Simulation summary

| Formula | Symmetry | Case | Theory | Electron affinity [eV] |
|---|---|---|---|---|
| SnGeS2Se2 | #11 | two-dimensional crystal, thickness of 4 layers | HISS | 5.3 |